H-covered Ru(10-10) surface, 10.1 H atoms/nm² by r2SCAN+rVV10 on rescaled rev-vdW-DF2 geometries (remark: the same calculation in rev-vdW-DF2 missed its lab check on pure metals) => mean E_ads(H) per atom, ref. ½ H2(g), exothermic < 0 -0.65 eV
H-covered Mo(111) surface, 15.5 H atoms/nm² by BEEF-vdW on rescaled rev-vdW-DF2 geometries (remark: the same calculation in rev-vdW-DF2 missed its lab check on pure metals) => mean E_ads(H) per atom, ref. ½ H2(g), exothermic < 0 -0.35 eV
a layer of atomic H on the Si-terminated MnP-type RhSi(011) surface, axes b < a < c, 10.1 H atoms/nm² by rev-vdW-DF2 (remark: this method missed its lab check on pure metals) => mean E_ads(H) per atom, ref. ½ H2(g), exothermic < 0 -0.33 eV